First-principles data

formula; system; theory; average QTAIM atomic charge of Cd [e]; average QTAIM atomic charge of Hf [e]; average QTAIM atomic charge of O [e]
polar orthorhombic (Pca21) HfO2 with Cd on 3.12% of the cation sites and compensating vacancies on 1.56% of the O sites; unstressed, disorder represented by a single Hf31CdO63 quasirandom cell; r2SCAN+rVV10; 1.33; 2.73; -1.36